Calculated properties

DFT (PBEsol) gives random substitution of iridium by tungsten in Ir (iridium) in #225 (defect-to-lattice-site ratio 12.0:100) a density of 22.3 g/cc and a volume change relative to the perfect crystal with the same number of lattice sites (uncertainty at least 0.5 percentage points) of 0.9 %. harmonic transition-state theory on RPBE//rev-vdW-DF2 gives SiH₃SiH₂(ads) → SiH₃(ads) + SiH₂(ads) on NiSi(010) (Ni–Si termination, axis order b < a < c) (remark: further bonds break past the saddle) a log₁₀ of the forward rate constant k_f (s⁻¹) at 200 °C of 10.0, a log₁₀ of the forward rate constant k_f (s⁻¹) at 300 °C of 10.5 and a log₁₀ of the forward rate constant k_f (s⁻¹) at 400 °C of 10.9. DFT (PBEsol) gives W self-diffusion along the coincidence interface of W(110) with Al-terminated α-Al2O3(0001) (near-coincidence 11:4 cell, rotated through 7.1°, Al₂O₃ layer under 3% and -3.4% in-plane strain) (remark: the same calculation in r2SCAN missed its lab check; an idealized interface; metastable, as the host can rebuild around the defect; the path in the bulk is nearly flat, and its top is unsure; the cell's two interfaces act on each other across the thin layer) an activation energy in the easiest direction minus the bulk value of -2.44 eV. r²SCAN+rVV10 gives F/Rh(100) with 27.9 F atoms nm⁻² adsorbed on the originally clean surface (A = 1.15 nm² per surface cell) (remark: a rebuilt layer, which a real surface needn't reach; from a provisional projection; its electronic state is in doubt; r2SCAN+rVV10's magnetism here may be an artefact) a bond-averaged F-Rh ICOHP for added F atoms with Rh coordination number 2 of -2.53 eV and an average F–Rh ICOBI of added F atoms coordinated to 2 Rh of 0.34. LAK on r²SCAN geometries gives a Ga atom (bonded to 4 O at 1.80 to 1.91 Å) in amorphous Ga-Zn oxide (Ga:Zn = 2:1) (defect-free, quenched sample 6) (remark: such values missed their lab check; a learned potential made the glass) a gallium-71 quadrupolar coupling C_Q of 18.4 MHz. transition-state theory on HSE06-D3(BJ)//r²SCAN+rVV10 with a ωB97M-V cluster correction gives the etch step (*O)SiF3 + HF(g) + MeOH(g) → *OH + CH3OH(g) + SiF4(g) (HF breaking the last Si-O back bond, with MeOH as the proton's relay; once the site has reacted with 2 HF) on α-cristobalite SiO2(101) with 4.9 single silanols per nm² (1.63 nm² cell) (remark: r2SCAN+rVV10 missed its lab check on barriers; the products lie above the transition state; the saddle may be that of another motion) a log10 of the rate constant in s⁻¹ for reaction from the adsorbed state at 25 °C of 2.0, a log10 of the rate constant in s⁻¹ for reaction from the adsorbed state at 250 °C of 6.1 and a log10 of the rate constant in s⁻¹ for reaction from the adsorbed state at 600 °C of 8.2. LAK with a full core hole on r²SCAN geometries gives an O atom (neighbours Ga at 1.86 Å (which has 4 O), In at 2.04 Å (5 O), In at 2.31 Å (5 O); 1.98 Å from the defect) at an O vacancy (charge +2; the missing O was bonded to 1 In and 2 Ga; nearest metals Ga at 2.2 Å, In at 2.2 Å, Ga at 2.8 Å, Zn at 3.0 Å and In at 3.1 Å) in non-crystalline In–Ga–Zn oxide with [In]:[Ga]:[Zn] = 2:3:1 (convolved with a 1 eV broadening function, energies calibrated on the observed peak of ZnO) (remark: such values missed their lab check; a learned potential made the glass) an oxygen K-edge XAS onset (0.25 Mb cross-section threshold) of 531.34 eV, a normalized first moment of the O K-edge XAS spectrum over 528–548 eV of 538.44 eV, a 1st peak energy in O K-XANES (of 4 peaks) of 532.6 eV, an O K-edge XAS peak position (peak 2 of 4) of 539.2 eV, a position of the 3rd of 4 oxygen K-edge X-ray absorption peaks of 541.2 eV and an energy position of peak 4 of 4 in the O K-edge X-ray absorption near-edge structure of 544.8 eV. TASK on r²SCAN geometries predicts that cubic BN (F-43m) with Si at 1.56% of the N positions and a dopant density of 1.3 × 10²¹ /cm³ (ordered neutral dopants, r2SCAN lattice parameters of the pristine host, site symmetry 3m, spin-orbit coupling neglected) (remark: not checked against measurements; another form is close in energy, and other methods may prefer it; one dopant per cell can't show mixed charge states) has a host-band free-carrier count per dopant of 0.00. PBE0-D3(BJ)//ωB97X-D3(BJ) predicts that the gas-phase dissociative electron attachment e⁻ + W(vtms)(CO)4 → W(CO)4⁻ + SiMe3(vinyl) (vtms: vinyltrimethylsilane) (remark: not checked against measurements) has a 0 K thermochemical threshold energy of 0.07 eV. PBE0-D3(BJ)//ωB97X-D3(BJ) predicts that the gas-phase dissociative ionization e⁻ + Zr(NCO)(NMe2)3 → Zr(NMe2)3⁺ + NCO + 2 e⁻ (remark: not checked against measurements) has a 0 K thermochemical threshold energy of 10.53 eV. r²SCAN on r²SCAN+rVV10 geometries gives an N atom (bonded to 2 C and Si, and to Al of the surface) of intact adsorbed SiMe3(NMe2) on bare, unpassivated amorphous Al₂O₃ (surface coverage 0.90 nm⁻²) (remark: one small patch, and a learned potential made the glass; at best metastable, as a reacted form is lower) a Bader charge on N in the ground state of -1.58 e, a final-state Bader charge of N, including the core-hole charge of -1.37 e and a Bader electrons gained by the adsorbate upon core-hole creation (overestimates the charge transfer) of 0.10. binary-encounter-Bethe (BEB) theory on G0W0 levels//ωB97X-D3(BJ) gives gaseous Ti(NH3) (name: amminetitanium) (remark: not checked against measurements) an electron-impact TICS at 50 eV of 10.2 Å², an electron-impact TICS at 70 eV of 9.90 Å², an electron-impact TICS at 100 eV of 9.16 Å², an electron-impact TICS at 200 eV of 6.96 Å², an electron-impact TICS at 500 eV of 4.03 Å² and an electron-impact TICS at 1000 eV of 2.43 Å². DD-RSH-CAM predicts that Ru in an interstitial position in rhombohedral lanthanum aluminate in #167 (remark: a lower state may be missing; less sure for a partly filled d or f shell; r2SCAN misplaces the host's 4f levels; the host's gap may be too wide; this method missed its lab check) has an E(4+/3+) - E_VBM of 1.05 eV, an E_CBM - E(4+/3+) of 5.37 eV, an E(3+/2+) - E_VBM of 1.89 eV, an E_CBM - E(3+/2+) of 4.53 eV, an E(2+/+) - E_VBM of 2.80 eV and an E_CBM - E(2+/+) of 3.62 eV. r²SCAN+rVV10//rev-vdW-DF2 predicts that the reaction Ru(Me-amd)2(CO)2* → Ru(CH3NC(CH3)NCH2)(Me-amd)(CO)2* + H* on Ru(10-15) precovered with 1.8 Me-amd per nm² (1.69 nm² cell, Me-amd: N,N'-dimethylacetamidinate) (remark: the same calculation in rev-vdW-DF2 missed its lab check on clean surfaces' barriers; it binds differently on the clean surface) has a transition-state energy relative to that on the clean surface, both referenced to the gas phase of 1.58 eV. harmonic transition-state theory on rev-vdW-DF2 predicts that Si₃H₈(ads) → SiH₃SiHSiH₃(ads) + H(ads) on Si-terminated TaSi₂(101̄2), N(CH₃)₂-precovered at 3.9 nm⁻² (lateral cell area: 1.53 nm²) (remark: this method missed its lab check on clean surfaces' barriers; an adsorbed state may be short-lived; it may split as it lands; the saddle has no imaginary mode on a rigid slab; the layer rearranges into a higher form than its reference, and a lower one may exist; the saddle is mainly another motion than the bond's breaking) has a log₁₀ of the forward rate constant k_f (s⁻¹) at 200 °C of 1.9, a log₁₀ of the forward rate constant k_f (s⁻¹) at 300 °C of 3.2 and a log₁₀ of the forward rate constant k_f (s⁻¹) at 400 °C of 4.1. ωB97M-V/SMD//B3LYP-D4 predicts that the breaking of the Al-N bond in a cluster model of AlN, Al(OH)F(H₂O)-NHAl(OH)₂(H₂O), on reaction with OH⁻ in the aqueous phase (1 M etchant, +3 explicit H2O, hydrolytic cleavage) (remark: this method missed its lab check; includes the metal's uptake of water; the metal may hold too few waters; forms with a further bridge, which can be much lower, were left out) has a free energy of the pre-reaction complex with respect to the isolated reactants at 25 °C of -59.4 kJ mol⁻¹, a G(TS) − ΣG(isolated reactants) for Al–N bond cleavage at 25 °C of -13.0 kJ mol⁻¹ and a relative free energy of the product complex (PC) at 25 °C, with the sum of the isolated reactants set to zero of -99.7 kJ mol⁻¹. LAK on r²SCAN geometries gives an O atom (bonded to 2 Ga and 1 Zn; 3.44 Å from the defect) at interstitial H (charge -1; as a hydroxyl; nearest metals Zn at 2.2 Å, Zn at 2.5 Å, Ga at 2.7 Å, Ga at 2.8 Å and Ga at 3.0 Å) in amorphous Ga-Zn-O with Ga:Zn = 1:1 (remark: such values missed their lab check; a learned potential made the glass; metals trap two of the electrons; the sign means little, as η is near 1) an electric quadrupole coupling constant C_Q of the O-17 nucleus of -4.00 MHz. r2SCAN meta-GGA gives an O atom (bonded to 1 In and 2 Ga; 3.47 Å from the defect) at an O vacancy with one H 4.2 Å away (charge -1; as H on metal; the missing O was bonded to 2 In and 1 Zn; the metals nearest to the vacant site are In at 1.6 Å, In at 1.8 Å, Zn at 2.2 Å, Zn at 2.6 Å and In at 3.4 Å) in a-InGaZnO₄ (low density, 5.24 g/cc) (remark: not checked against measurements; a learned potential made the glass; metals trap two of the electrons, and in HSE06 such forms are almost never as stable as charge +1; without the cell's charged background, about 0.2 eV higher per unit of positive charge; with the core hole its sign may differ) an initial-state O 1s binding energy relative to the average for oxygen in the defect-free film of 0.12 eV and an initial-state O 1s core-level shift (CLS) from the same atom's binding energy in the pristine structure of 0.06 eV. rev-vdW-DF2 predicts that AlI₃ on Al/Ni-terminated NiAl(110) with 2.4 dmap nm⁻² preadsorbed (1.64 nm² cell, dmap: 1-dimethylamino-2-propoxide) (remark: it may split as it lands; the layer has a lower arrangement that the search missed) has a shortest Al-Ni distance (adsorbate Al, surface Ni) of 2.33 Å, a minimum Al-Al bond length between adsorbate and surface of 2.95 Å, a shortest I-Ni distance (adsorbate I, surface Ni) of 2.70 Å, a shortest I-Al distance (adsorbate I, surface Al) of 2.97 Å and a maximum Al-I bond length within the adsorbate of 2.79 Å. HSE06 on r²SCAN geometries predicts that a Zn atom (bonded to 4 O; 2.60 Å from the defect) at an O vacancy holding two H (charge +2; as one H on metal and a hydroxyl; the missing O was bonded to 1 In, 1 Ga and 2 Zn; nearest metals Zn at 1.9 Å, Zn at 2.0 Å, Ga at 2.2 Å, In at 2.4 Å and Ga at 3.5 Å) in non-crystalline In–Ga–Zn oxide with [In]:[Ga]:[Zn] = 1:4:1 (remark: such values missed their lab check; a learned potential made the glass; the structure isn't a minimum in HSE06) has a ⁶⁷Zn NMR quadrupolar coupling parameter C_Q of 38.0 MHz. B3LYP-D4/C-PCM gives the second intermediate of Si–Ge bond hydrolysis assisted by NH₃ in Si(GeH₃)₃–GeH₃ (SiGe cluster model) in aqueous solution (3 further explicit waters, etchant at 1 mol/L, associative path; at this point: with the bond broken and a new group on the center) a silicon–germanium separation along the bond to the leaving group of 4.260 Å, a new-bond length d(Si–O) of 1.683 Å and an angle θ between the newly formed bond and the bond to the leaving group (LG) of 43 degrees. r2SCAN meta-GGA gives a Zn atom (neighbours O at 1.92, 2.05 and 2.12 Å; H at 1.63 Å; nearest metal Zn at 2.95 Å; 1.63 Å from the defect) at an O vacancy holding one H (charge +1; as H on metal; the missing O was bonded to 4 Zn; nearest metals Zn at 1.8 Å, Zn at 1.9 Å, Zn at 2.6 Å, Zn at 2.7 Å and Zn at 3.1 Å) in amorphous Ga-Zn-O with Ga:Zn = 1:5 (remark: such values missed their lab check; a learned potential made the glass) a ⁶⁷Zn NMR quadrupolar coupling parameter C_Q of 22.4 MHz and an asymmetry η_Q of the quadrupole coupling tensor of 0.76. DD-RSH-CAM gives interstitial Au in alpha-Ga2O3 in R-3c (remark: a lower state may be missing; spin-orbit coupling matters here, and is left out; less sure for a partly filled d or f shell; an unsure finite-size correction; the host's gap may be too wide; the guest may have taken a host atom's site; this method missed its lab check) an E(5+/4+) - E_VBM of 1.80 eV and an E_CBM - E(5+/4+) of 4.09 eV. r²SCAN+rVV10 predicts that a 2-atom Au cluster on the β-Si₃N₄(101̄0) surface terminated by 4.5 NH₂ and 4.5 NH per nm² (not reacted with the substrate) (remark: this method missed its lab check; may include a change of the surface itself) has an energy change on going from the flat-lying to the heaped or upright form of 0.80 eV.